DFT results

W4CoCuAl10 (P4/mmm), Mo substituting for W (next to 8 Al and 4 Co), 25% Mo / PBEsol / density of states within about 0.4 eV of the Fermi level 0.374 states/eV per atom / spin polarisation near the Fermi level -37.86 % / net spin moment of the cell 1.545 μB / largest spin moment on one atom 1.264 μB
MgZn₄Se₅(100) surface (I4̄, no. 82), 18.0 Å film / BEEF-vdW / ionization potential 5.93 eV
NaCrSe2 (R3m), (11-20) surface, 3.7 Å film / r²SCAN+rVV10 / largest spin moment on one atom 3.079 μB
Mg₃YZn₃ (P6₃/m, no. 176) / r²SCAN-L (remark: doubtful: it includes the strain energy of another functional's geometry) / formation energy -0.17 eV per atom